Calculated properties

Task: estimate the r2SCAN result for Al2K2Po3Te in Fmm2, #42.
Answer: conduction-band effective mass 0.33 mₑ

Q: What does r2SCAN give for InLi2O4Rh in P2/m, #10?
A: The conduction-band effective mass is 0.98 mₑ.